Simulation summary

r²SCAN gives HoAgO2 (R-3m, rhombohedral) an average volume per atom of 16.2 A^3/atom.

r²SCAN gives In7V4Se14 (P3, trigonal) a formation energy from the elements of -0.73 eV atom⁻¹.

GGA-PBEsol predicts that La12Co6Sn (Im-3, cubic) has an average volume per atom of 25.7 A^3/atom.

r²SCAN gives CaFe2N3 (Cmc21, orthorhombic) a density ρ of 4.30 g/cm3, an E_compound − E_competing phases of 50 meV atom⁻¹, a cohesive energy per atom of 4.74 eV atom⁻¹ and a N(E_F) of 0.34 per eV per atom.

r2SCANh predicts that c-In2O3 has a theoretical VBM–CBM gap of 2.49 eV. In the lab, it shows a band gap of 2.7 eV (300 K, indirect).

r²SCAN predicts that a (10-11) slab of BaCaSi (P-62m, hexagonal) has a surface energy γ of 0.60 J/m2.

HSE gives SrMgTe2 (I-42d, tetragonal) a magnetic moment per atom of 0.00 μB/atom.

r²SCAN gives LaIn3O6 (P-3m1) a theoretical lowest direct bandgap of 1.66 eV.

PBEsol+DMFT at 600 K with a fixed double counting, paramagnetic gives CoGa2Al6 (P-62m, hexagonal) a theoretical paramagnetic-phase band gap from dynamical mean-field theory of 0.0 eV, a mass renormalisation factor within DMFT of 1.05, a Sommerfeld coefficient γ per formula unit from DMFT of 6.1 mJ/(mol K²), a maximum instantaneous local moment along a single axis (DMFT) of 1.29 μ_B and a largest screened local moment along one axis from paramagnetic DMFT of 0.03 μ_B.

HSE predicts that InMo3S3 (P63/m, hexagonal) has a theoretical VBM–CBM gap of 0.00 eV.

r²SCAN predicts that BaHfTe2 (Pm, monoclinic) has a formation energy from the elements of -1.42 eV atom⁻¹.

r²SCAN predicts that HoTi2Al (P63/mmc, hexagonal) has an average volume per atom of 21.7 A^3/atom.